According to RPBE-D3//r2SCAN+rVV10, HCl on a clean Ge(111) slab with a (2×2) adatom–rest-atom structure (coverage 0.60 per nm², intact) (remark: the same calculation in r2SCAN+rVV10 missed its lab check) has a binding energy to the surface (negative if bound) of -0.28 eV. According to RPBE-D3//r2SCAN+rVV10, the enol tautomer of acetylacetone on pristine AlN(10-10) (coverage 1.08 per nm², intact) (remark: not checked against measurements; at best metastable, as a reacted form is lower in r2SCAN+rVV10) has a binding energy to the surface (negative if bound) of -2.77 eV. At the rev-vdW-DF2 level, Si-terminated hexagonal MoSi2(10-11) with adsorbed MoO2 (remark: this method missed its lab check) shows a ΔE_ads (negative for stable adsorption) of -6.02 eV and an energy of formation from Mo(s), H2O(g) and H2(g) of -1.75 eV. At the rev-vdW-DF2//r2SCAN+rVV10 level, tBuOH adsorbed on amorphous HfO2 with 6.7 OH per nm² (coverage 0.84 per nm², intact) (remark: not checked against measurements; one small patch, and a learned potential made the glass) shows a binding energy to the surface (negative if bound) of -1.02 eV.